| crystal | system | functional | net charge of the adsorbed species by Bader analysis [e] | Δφ on adsorption [eV] | highest-frequency harmonic mode of the adsorbate [cm-1] |
|---|---|---|---|---|---|
| NH2(ads) on Rh(211) with an initial EtCp coverage of 1.7 per nm² | surface cell area 1.78 nm² | rev-vdW-DF2 | -0.28 | -0.15 | 3445 |